1. TiNbSn2As2 [P4mm], +3% biaxial strain in the (001) plane: AM05 density of states N(E) averaged over approximately EF ± 0.2 eV 0.421 states/eV per atom